When an In(101) [I4/mmm]/Fe$_3$Al(100) [Fm$\bar{3}$m] stack is calculated with r2SCAN+rVV10, the work of separation is 2.59 J/m², the shortest distance across is 2.64 Å and the contact potential is -0.15 eV.